Calculated properties

Within PBEsol on r²SCAN geometries, dissolved Sn in hexagonal NbN in P-6m2 (rich limits set by the pure elements or spontaneous vacancies, ignoring other compounds) (remark: the same calculation in r2SCAN missed its lab check) is found to have an equilibrium activation energy for diffusion by the Nb vacancy mechanism, relative to its most stable site (Nb-rich limit) of 6.58 eV and an equilibrium activation energy Q for diffusion via Nb vacancies in the N-rich limit, measured from its lowest-energy site of 3.92 eV. Within r²SCAN with HSE06 band edges, interstitial C in ferroelectric LiTaO3 in R3c (with the pure elements as reservoirs) (remark: a lower state may be missing; not checked against measurements) is found to have an E_form (EF at midgap) of 0.82 eV. Fe_B in cubic BN in F-43m (net spin 0 μB at charge +1 and 1 μB at charge 0, in a metastable form at charge 0) was studied in DFT-r2SCAN (remark: such barriers missed their lab check, and real ones can be far lower), where its height of the crossing point above the initial-state minimum in the configuration coordinate diagram, hole capture at q = 0 equals 0.85 eV and its Marcus activation energy for hole capture by the defect in charge state 0 equals 0.74 eV. Within ωB97M-V//ωB97X-D3(BJ), the pre-reactive complex for the oxidative addition reaction IrCl3 + N2H4 → Ir(NH2)2Cl3 in the gas phase (triplet) (remark: not checked against measurements; strong spin-orbit coupling is left out) is found to have a relative enthalpy at 298 K (vs. separated reactants) of -187.7 kJ/mol. Si–Ge scission in SiGe by F⁻(aq) with NH4⁺(aq) (cluster model: SiH(OH)2-GeH3) (3 further explicit waters, etchant at 1 mol/L, its parts already together, associative path) was studied in PBE0-D3(BJ)/SMD//B3LYP-D4 (remark: this method missed its lab check), where its G(reactant complex) − G(separated reactants) at 25 °C equals 3.8 kJ/mol, its ΔG_TS1 relative to the sum of the isolated reactants (Si–F bond making, T = 25 °C) equals 34.9 kJ/mol, its relative Gibbs energy of intermediate 1 (adduct, 25 °C, separated reactants = 0) equals 28.6 kJ/mol, its ΔG(isolated reactants → transition state 2) for cleavage of the Si–Ge bond at 25 °C equals 35.1 kJ/mol, its relative Gibbs energy ΔG of INT2 (bond cleaved, incoming group bound to the central atom, 25 °C, separated reactants as zero) equals 9.6 kJ/mol and its free energy of the H-transfer transition state TS3 relative to the isolated reactants at 25 °C equals 14.9 kJ/mol. Within r²SCAN ΔSCF on r²SCAN+rVV10 geometries, a surface Hf atom (bonded to 5 O, and to O of the adsorbate; 0.8 Å below the adsorbate-free surface's top heavy atom; one of 2 alike) beside intact adsorbed O3 on clean monoclinic HfO2(001) slab (coverage 0.95 per nm²) (remark: its lab check passed, but had no case like this; the surface is metastable, as it has a lower form; its calibration, in a metal, may not carry over; at best metastable, as a reacted form is lower; a bond of the surface opens; less sure for a transition metal in a compound) is found to have a Hf 4f7/2 core-level binding energy (CLBE, from the surface's pre-adsorption vacuum level, aligned to one measured peak) of 22.12 eV. InGaZnO4 (R3m) with F on 1% of the O sites (4.9×10²⁰ cm⁻³) (crystal with Ga and Zn in separate layers, periodic array of neutral dopants, site beside 1 Ga and 3 Zn, at the undoped r2SCAN lattice, site symmetry 3m, no spin-orbit coupling) was studied in DFT-r2SCAN (remark: the same calculation in HSE06 missed its lab check; another form is close in energy, and other methods may prefer it), where its computed Eg(charged) − Eg(neutral) for the undoped host with as many extra electrons in jellium equals -0.001 eV, its upward shift of the absorption onset energy (pristine host, same electron density, uniform neutralising background) equals 0.795 eV, its m*e,opt of the undoped host at matched carrier density with jellium compensation equals 0.354 mₑ and its unscreened Drude plasma energy with the dopants replaced by jellium at the same free-electron density equals 1.38 eV. Within HSE06 on r²SCAN geometries, Cu on Si's site at the Si core of the 90° Shockley partial in SiC in F-43m (Burgers vector 1/6⟨112⟩, line along ⟨110⟩, glide plane (111), core structure: glide set, with the double-period reconstruction, one defect per 12.3 Å of line) (remark: not checked against measurements) is found to have a lowest-formation-energy charge state in the dislocation core, EF at midgap of 0.00 e, a most stable charge state in the bulk with the Fermi level at mid-gap of 0.00 e, an ε(+1/0) − E_VBM,bulk at the core of 0.94 eV, an ε(0/-1) − E_VBM,bulk at the core of 1.67 eV, a bulk defect level (+1/0) above Ev of 0.16 eV and a bulk defect level (0/-1) above Ev of 1.39 eV. Within HSE06 on r²SCAN+rVV10 geometries, layered hexagonal (held flat) Al0.67Sc0.33N with Ca on 8.33% of the cation sites and Si on 8.33% of the cation sites (stress-free, one quasi-random Al24Sc16Si4Ca4N48 cell) (remark: not checked against measurements) is found to have a relative energy (wurtzite phase = 0) of 109.8 meV per formula unit. an O vacancy near the interface of orthorhombic HfO2(100) on amorphous SiO2 (2.1 Å into the amorphous SiO2 from interface 2, at a site bonded to 2 Si) was studied in DFT-HSE06 (remark: one site in one model; not converged with the cell's size; this method missed its lab check), where its ε(+2/0) above the valence band of orthorhombic-phase HfO2 equals 1.50 eV, its depth of the (+2/0) trap level below the conduction band edge of orthorhombic HfO2 equals 4.53 eV, its Et − Ev (+2/0), a-SiO2 equals 1.95 eV and its EC − Et (+2/0, a-SiO2) equals 5.52 eV. The band of the antisymmetric deformation of CH3 bonded to Si (2 modes per cell) at the reacting site before the step Cl* + SiMe3* → SiMe3Cl (earlier: SiMe3Cl dissociates at its bond to Cl) on uncovered (110) face of molybdenum (1.1 nm² cell) was studied in r²SCAN+rVV10 (remark: not checked against measurements), where its out-of-plane IR intensity per cell equals 0.6 km/mol. Within DFT-HSE06, the Va_Ga–Be_Ga center in GaAs (net spin 2 μB at charge -2 and 1 μB at charge -3) (remark: the pair isn't bound at some charges) is found to have a ΔQ (-2/-3) of 3.12 amu^½ Å and a peak atomic displacement for the -2/-3 charge-state pair of 0.21 Å. Within DFT-r2SCAN, germanium (space group Fd-3m) substitutionally doped with vanadium to 6.8×10²⁰ atoms/cm³ (1.56 atomic percent) (periodic array of neutral dopants, at the undoped r2SCAN lattice, no spin-orbit coupling, conduction band edge taken at L) (remark: not checked against measurements) is found to have a mean energy of the majority-spin V d level in the conduction band relative to the VBM of 1.02 eV, a bottom of the V d level in the majority-spin channel of the conduction band, relative to the valence band maximum of 0.65 eV, a top of the V d level in the majority-spin channel of the conduction band above the valence band maximum of 1.40 eV, an occupancy of the V d level in the conduction band, majority spin of 0.0 % and a share on V of the majority-spin V d level in the conduction band of 45 %. Within DFT-HSE06, the W_Hf–Ga_Hf center in ZrHfO4 in Pc (an ordered alloy, in its lowest form at each charge) (remark: not checked against measurements) is found to have a (0/−) CTL above the VBM of 3.82 eV, a pressure coefficient of ε(0/-1) − EV of 13 meV/GPa and a pressure coefficient of the (0/-1) transition level relative to the conduction band, as depth below the CBM of -2 meV/GPa. fcc Cu Σ7 (321)[-111] symmetrical tilt boundary containing Bi (one solute atom per 0.96 nm²) was studied in DFT-r2SCAN (remark: only its sign was checked against measurements), where its Rice-Wang embrittlement energy per solute atom, signed negative for embrittlers and positive for cohesion enhancers, solute not redistributed after cleavage equals -1.44 eV and its solute-induced change in work of separation, without solute migration to a more stable surface site equals -0.24 J/m2. An O atom (bonded to 1 Ga and 2 Zn; 3.51 Å from the defect) at an O vacancy holding two H (charge +2; as one H on metal and a hydroxyl; the missing O was bonded to 1 Ga and 3 Zn; nearest metals Zn at 1.7 Å, Zn at 2.0 Å, Zn at 2.9 Å, Ga at 3.0 Å and Zn at 3.1 Å) in a-Ga-Zn-O (cation ratio Ga:Zn = 1:2) was studied in HSE06 on r²SCAN geometries (remark: such values missed their lab check; a learned potential made the glass; includes a lasting rearrangement of the glass), where its C_Q(¹⁷O) equals 5.71 MHz.